ZrBr$_{2}$Cl (Amm2), $\mathrm{V_{Br}}$ (q = 0) defect (site 2 of 3), supercell size: 32 atoms | HSE06+D3(BJ) | calculated widest gap near the Fermi level: 0.294 eV | calculated gap between filled and empty levels: 0.000 eV